DFT results

Within DD-RSH-CAM, the point defect Mo_Si in 3C-silicon carbide is found to have a zero phonon line (hole capture at charge 0) of 1.33 eV, a relaxation energy (hole capture at charge 0) of 0.31 eV, a mean phonon energy (hole capture at charge 0) of 92 meV, a lower bound on the Huang Rhys factor (hole capture at charge 0) of 3.4, a classical barrier to nonradiative capture (hole capture at charge 0) of 0.82 eV and an emission peak if radiative (hole capture at charge 0) of 1.01 eV. Within r²SCAN+rVV10 with HSE06 band edges, the point defect Ni_Ge in α-germanium selenide (remark: this method missed its lab check on levels) is found to have a zero phonon line (electron capture at charge 0) of 0.69 eV, a relaxation energy (electron capture at charge 0) of 0.22 eV, a mean phonon energy (electron capture at charge 0) of 17 meV, a lower bound on the Huang Rhys factor (electron capture at charge 0) of 12.7, a classical barrier to nonradiative capture (electron capture at charge 0) of 0.26 eV and an emission width at 300 K (electron capture at charge 0) of 0.25 eV. Within r²SCAN with HSE06 band edges, the point defect Ru_Y in YAl3N4 (Cm) (atomically ordered alloy) is found to have a zero phonon line (hole capture at charge 0) of 2.25 eV, a relaxation energy (hole capture at charge 0) of 0.58 eV, a mean phonon energy (hole capture at charge 0) of 74 meV, a lower bound on the Huang Rhys factor (hole capture at charge 0) of 7.9, a classical barrier to nonradiative capture (hole capture at charge 0) of 1.19 eV and an emission width at 300 K (hole capture at charge 0) of 0.52 eV. Within DD-RSH-CAM, bismuth on the aluminum site in indium aluminum nitride (InAl7N8) (Cm, #8) (chemically ordered alloy, 2a site, 4 N neighbors, mean bond length 1.91 Å) is found to have a zero phonon line (hole capture at charge 0) of 2.87 eV, a relaxation energy (hole capture at charge 0) of 0.74 eV, a mean phonon energy (hole capture at charge 0) of 66 meV, a lower bound on the Huang Rhys factor (hole capture at charge 0) of 11.3, a classical barrier to nonradiative capture (hole capture at charge 0) of 1.52 eV and an emission peak if radiative (hole capture at charge 0) of 2.12 eV. Within HSE, the point defect Y_Si in zinc-blende GeSi (F-43m) (remark: not converged with the cell's size; a charge may not be stable; not checked against measurements) is found to have a zero phonon line (electron capture at charge 0) of 0.75 eV, a relaxation energy (electron capture at charge 0) of 0.30 eV, a mean phonon energy (electron capture at charge 0) of 18 meV, a lower bound on the Huang Rhys factor (electron capture at charge 0) of 16.8, a classical barrier to nonradiative capture (electron capture at charge 0) of 0.16 eV and an emission peak if radiative (electron capture at charge 0) of 0.45 eV. Within HSE, Sb on Si's site in Si2CN4 (Aea2) (remark: a charge may not be stable; this method missed its lab check on levels) is found to have a zero phonon line (electron capture at charge 0) of 3.67 eV, a relaxation energy (electron capture at charge 0) of 1.17 eV, a mean phonon energy (electron capture at charge 0) of 93 meV, a lower bound on the Huang Rhys factor (electron capture at charge 0) of 12.6, a classical barrier to nonradiative capture (electron capture at charge 0) of 1.33 eV and an emission peak if radiative (electron capture at charge 0) of 2.50 eV. The point defect Na_Al in In3AlAs4 (P-43m) (atomically ordered alloy) was studied in DD-RSH-CAM (remark: may be too deep; not converged with the cell's size; a charge may not be stable), where its zero phonon line (electron capture at charge -1) equals 0.60 eV, its relaxation energy (electron capture at charge -1) equals 0.24 eV, its mean phonon energy (electron capture at charge -1) equals 15 meV, its lower bound on the Huang Rhys factor (electron capture at charge -1) equals 15.4, its classical barrier to nonradiative capture (electron capture at charge -1) equals 0.14 eV and its emission peak if radiative (electron capture at charge -1) equals 0.37 eV. Nb on La's site in hexagonal La2O3 (P-3m1) was studied in DD-RSH-CAM, where its zero phonon line (hole capture at charge +1) equals 4.50 eV, its relaxation energy (hole capture at charge +1) equals 1.45 eV, its mean phonon energy (hole capture at charge +1) equals 62 meV, its lower bound on the Huang Rhys factor (hole capture at charge +1) equals 23.5, its classical barrier to nonradiative capture (hole capture at charge +1) equals 1.61 eV and its emission peak if radiative (hole capture at charge +1) equals 3.05 eV. Nb on Zr's site in ZrO2 (Pca21) was studied in HSE (remark: this method missed its lab check on levels), where its zero phonon line (hole capture at charge 0) equals 3.88 eV, its relaxation energy (hole capture at charge 0) equals 1.07 eV, its mean phonon energy (hole capture at charge 0) equals 76 meV, its lower bound on the Huang Rhys factor (hole capture at charge 0) equals 14.1, its classical barrier to nonradiative capture (hole capture at charge 0) equals 1.86 eV and its emission peak if radiative (hole capture at charge 0) equals 2.82 eV. The point defect Cl_S in 3R-molybdenum disulphide (R3m) (site 3a, first coordination shell 3 × Mo, average site–Mo distance 2.40 Å) was studied in DD-RSH-CAM (remark: this method missed its lab check on levels), where its zero phonon line (hole capture at charge 0) equals 0.84 eV. The point defect Ir_Zr in zircon (ZrSiO4) was studied in DD-RSH-CAM, where its zero phonon line (electron capture at charge 0) equals 4.73 eV, its relaxation energy (electron capture at charge 0) equals 0.89 eV, its mean phonon energy (electron capture at charge 0) equals 98 meV, its lower bound on the Huang Rhys factor (electron capture at charge 0) equals 9.0, its classical barrier to nonradiative capture (electron capture at charge 0) equals 4.17 eV and its emission peak if radiative (electron capture at charge 0) equals 3.84 eV. Within DD-RSH-CAM, Ir on C's site in C (Fd-3m) is found to have a zero phonon line (hole capture at charge 0) of 3.38 eV, a relaxation energy (hole capture at charge 0) of 0.31 eV, a mean phonon energy (hole capture at charge 0) of 97 meV, a classical barrier to nonradiative capture (hole capture at charge 0) of 7.55 eV, an emission peak if radiative (hole capture at charge 0) of 3.07 eV and an emission width at 300 K (hole capture at charge 0) of 0.42 eV. Hf on Al's site in CuAu-ordered GaAlAs2 (P-4m2) (an ordered alloy) was studied in r²SCAN with HSE06 band edges (remark: this method missed its lab check on levels), where its zero phonon line (hole capture at charge 0) equals 1.44 eV, its relaxation energy (hole capture at charge 0) equals 0.09 eV and its emission width at 300 K (hole capture at charge 0) equals 0.16 eV. Interstitial Co in bixbyite In2O3 (Ia-3) was studied in r²SCAN with HSE06 band edges (remark: a lower state may be missing), where its zero phonon line (hole capture at charge +1) equals 2.29 eV, its relaxation energy (hole capture at charge +1) equals 0.74 eV and its emission width at 300 K (hole capture at charge +1) equals 0.52 eV. Within r²SCAN with HSE06 band edges, the point defect Ta_i in trigonal yttrium oxyfluoride (remark: a lower state may be missing; an unsure finite-size correction) is found to have a zero phonon line (hole capture at charge +2) of 3.55 eV, a relaxation energy (hole capture at charge +2) of 0.81 eV, a mean phonon energy (hole capture at charge +2) of 59 meV, a lower bound on the Huang Rhys factor (hole capture at charge +2) of 13.6, a classical barrier to nonradiative capture (hole capture at charge +2) of 2.34 eV and an emission width at 300 K (hole capture at charge +2) of 0.57 eV. Interstitial Na in Pb2ZrTiO6 (R3m) was studied in HSE (remark: a lower state may be missing; this method missed its lab check on levels), where its zero phonon line (hole capture at charge 0) equals 3.09 eV, its relaxation energy (hole capture at charge 0) equals 0.92 eV, its mean phonon energy (hole capture at charge 0) equals 78 meV, its classical barrier to nonradiative capture (hole capture at charge 0) equals 1.28 eV, its emission peak if radiative (hole capture at charge 0) equals 2.17 eV and its emission width at 300 K (hole capture at charge 0) equals 0.66 eV. The point defect K_i in HfO2 (hafnia) (Pca21) was studied in HSE (remark: the carriers may be the host's own; a lower state may be missing; this method missed its lab check on levels), where its zero phonon line (hole capture at charge 0) equals 4.80 eV, its relaxation energy (hole capture at charge 0) equals 1.27 eV, its mean phonon energy (hole capture at charge 0) equals 58 meV, its lower bound on the Huang Rhys factor (hole capture at charge 0) equals 22.0, its classical barrier to nonradiative capture (hole capture at charge 0) equals 2.47 eV and its emission peak if radiative (hole capture at charge 0) equals 3.54 eV. Within HSE, Sr on Si's site in GeSi3 (P-4m2) (an ordered alloy, on the 2g site with 2 Si + 2 Ge neighbours at a mean 2.38 Å) (remark: a charge may not be stable; this method missed its lab check on levels) is found to have a zero phonon line (hole capture at charge -1) of 0.63 eV, a relaxation energy (hole capture at charge -1) of 0.05 eV, an emission peak if radiative (hole capture at charge -1) of 0.57 eV and an emission width at 300 K (hole capture at charge -1) of 0.12 eV. Within HSE, the point defect Fe_Si in alpha-silicon nitride (Wyckoff 6c, CN = 4 (N), d_avg = 1.74 Å) (remark: this method missed its lab check on levels) is found to have a zero phonon line (hole capture at charge -2) of 3.98 eV, a relaxation energy (hole capture at charge -2) of 0.64 eV, a mean phonon energy (hole capture at charge -2) of 110 meV, a lower bound on the Huang Rhys factor (hole capture at charge -2) of 5.8, a classical barrier to nonradiative capture (hole capture at charge -2) of 4.38 eV and an emission peak if radiative (hole capture at charge -2) of 3.34 eV. The point defect K_i in rutile titanium dioxide was studied in HSE (remark: a lower state may be missing; this method missed its lab check on levels), where its zero phonon line (hole capture at charge 0) equals 3.15 eV, its relaxation energy (hole capture at charge 0) equals 0.87 eV, its mean phonon energy (hole capture at charge 0) equals 80 meV, its lower bound on the Huang Rhys factor (hole capture at charge 0) equals 10.9, its classical barrier to nonradiative capture (hole capture at charge 0) equals 1.48 eV and its emission peak if radiative (hole capture at charge 0) equals 2.27 eV. The point defect Ti_Hf in HfZrO4 (HZO) (P-1) (atomically ordered alloy) was studied in r²SCAN with HSE06 band edges (remark: this method missed its lab check on levels), where its zero phonon line (hole capture at charge -1) equals 3.99 eV, its relaxation energy (hole capture at charge -1) equals 0.88 eV, its mean phonon energy (hole capture at charge -1) equals 73 meV, its lower bound on the Huang Rhys factor (hole capture at charge -1) equals 11.9, its classical barrier to nonradiative capture (hole capture at charge -1) equals 2.77 eV and its emission width at 300 K (hole capture at charge -1) equals 0.63 eV. The point defect Bi_Zn in ZnInGaO4 (indium gallium zinc oxide) (R3m) was studied in HSE, where its zero phonon line (electron capture at charge +2) equals 1.92 eV, its relaxation energy (electron capture at charge +2) equals 0.83 eV, its mean phonon energy (electron capture at charge +2) equals 65 meV, its lower bound on the Huang Rhys factor (electron capture at charge +2) equals 12.6, its classical barrier to nonradiative capture (electron capture at charge +2) equals 0.36 eV and its emission peak if radiative (electron capture at charge +2) equals 1.09 eV. Interstitial N in zinc-blende CdS (F-43m) was studied in HSE (remark: a lower state may be missing; this method missed its lab check on levels), where its zero phonon line (hole capture at charge 0) equals 1.42 eV, its relaxation energy (hole capture at charge 0) equals 0.70 eV, its mean phonon energy (hole capture at charge 0) equals 60 meV, its classical barrier to nonradiative capture (hole capture at charge 0) equals 0.18 eV, its emission peak if radiative (hole capture at charge 0) equals 0.72 eV and its emission width at 300 K (hole capture at charge 0) equals 0.53 eV. Within r²SCAN with HSE06 band edges, the point defect Ru_Ge in alpha-quartz germania is found to have a zero phonon line (hole capture at charge 0) of 2.97 eV, a relaxation energy (hole capture at charge 0) of 0.91 eV, a mean phonon energy (hole capture at charge 0) of 76 meV, a lower bound on the Huang Rhys factor (hole capture at charge 0) of 12.1, a classical barrier to nonradiative capture (hole capture at charge 0) of 1.16 eV and an emission width at 300 K (hole capture at charge 0) of 0.65 eV.